YAu4Ag2 in I4/mmm was studied in r2SCAN, where its spectral reflectance at 589 nm equals 70.49 %, its index of refraction n for 589 nm light equals 1.416, its extinction coefficient k at 589 nm equals 3.655 and its extinction coefficient k at 193 nm equals 1.631. CdI2-type hafnium(IV) sulfide (+2% uniaxial deformation along [0001]) was studied in TASK, where its hole eff. mass (directional harmonic avg.) equals 0.418 m0. PbCd3S4 in Cc was studied in PBEsol+D3(BJ) (remark: doubtful: it includes the strain energy of another functional's geometry), where its ΔE relative to the Pm configuration equals -18.51 meV atom⁻¹. Pd8Mn in I4/mmm (AFM, alternating (001) planes) was studied in r2SCAN, where its magnetic moment per atom equals 0.00 Bohr magnetons per atom. Within rev-vdW-DF2, HfZr2VTe8 in C2/m is found to have an average volume per atom of 28.6 Å³/atom. CaRhFeAsP in Imm2 (+2.25% shear strain between [010] and [001]) was studied in WC, where its N(E) within ~0.2 eV of E_F equals 0.459 states/eV per atom. GeAl2S4 in C2/m was studied in HSE06, where its theoretical bandgap equals 0.92 eV. Within SevenNet-0 (machine-learned potential), Sr5Ge3O8 in I4mm (remark: without LO-TO splitting) is found to have a highest Γ-point phonon frequency of 467 1/cm. Within MACE-MPA-0 (machine-learned potential), CaO2 in I41/amd is found to have an average volume per atom of 16.6 Å³/atom. HgSnSeTe in Amm2 was studied in SOGGA11, where its theoretical bandgap equals 0.00 eV. Within HSE06, ordered VMn2Ge0.5Si0.5 in P4/mmm is found to have a N(E) within ~0.2 eV of E_F of 0.583 states/eV per atom, a G_Hill of 125.7 GPa, an isotropic Young's modulus in the Voigt–Reuss–Hill (VRH) scheme of 325.2 GPa, an elastic constant C11 of 434.9 GPa, an elastic constant C12 of 165.0 GPa and an elastic constant C13 of 175.8 GPa. Within EV93, antiperovskite Sr3SnO (under biaxial strain of -3% in the (001) plane, other dimensions fixed) is found to have a spectral reflectance at 589 nm of 34.93 %, an index of refraction n for 589 nm light of 3.200, an extinction coefficient k at 589 nm of 1.426, an index of refraction n for 193 nm light of 0.984 and an extinction coefficient k at 193 nm of 1.383. Within PBEsol+DMFT, Co3Ni4 in I4/mmm (at 6 GPa) is found to have a maximum dynamically screened moment of a d shell in the paramagnetic state of 0.960 Bohr magnetons, a largest instantaneous d-electron local moment of 1.631 Bohr magnetons and a mass enhancement m*/m of 2.198. Within HSEsol, C7H8O2Te in P-1 (uniaxially strained by +1.5% along [010], zero transverse strain) (remark: doubtful: a control may not isolate what it is meant to, or may not be quite as described) is found to have a theoretical smallest valence-to-conduction band gap at the same k-point of 2.979 eV. Ca2Si3O8 in C2/m was studied in RPA@r2SCAN, where its formation energy from the elements equals -3.11 eV/atom. Al3NiPt in P3m1 was studied in MS0, where its N(E) within ~0.2 eV of E_F equals 0.200 states/eV per atom. Ca2OS in I-42d was studied in r2SCAN, where its formation energy from the elements equals -2.61 eV/atom. Within r2SCAN, Sc3CoAl in P63/mmc (fixed Sc3CoIn cell) is found to have an average distance from each atom to its closest neighbor of 2.622 Å and a mean Al-site bond distance (CN = 12) of 3.297 Å. Within HSE06, ordered HgAs0.75P1.25 in P1 is found to have a theoretical bandgap of 1.49 eV. AgBC4N4 (silver tetracyanoborate) in P-43m (at a pressure of 6 GPa) was studied in TASK, where its theoretical bandgap equals 4.80 eV. ordered Hf0.5Zr0.5S0.25Se1.75 in P3m1 ((0001) in-plane biaxial strain of -1.5%) was studied in rev-vdW-DF2, where its strain energy E_s equals 4.943 meV atom⁻¹ and its avg. in-plane stress (+ = tension) equals -1.969 GPa. Within HSE06, ScTlS2 in R-3m is found to have a formation energy from the elements of -1.55 eV/atom. Within optB88-vdW, TiRu2Al in P4/mmm is found to have a N(E) within ~0.2 eV of E_F of 0.623 states/eV per atom and a Fermi-surface average of v_F of 3.946 10⁵ m/s. hexagonal lanthanum sesquioxide ([0001], [1-100] shear strain component = +3.6%) was studied in HSE06+BSE (remark: doubtful), where its binding energy of the lowest Q = 0 exciton equals 0.477 eV and its refractive index at λ = 589 nm from the Bethe–Salpeter equation equals 2.201. As measured, unstrained La2O3 (P-3m1) has a refractive index of 1.89 (at 2000 nm).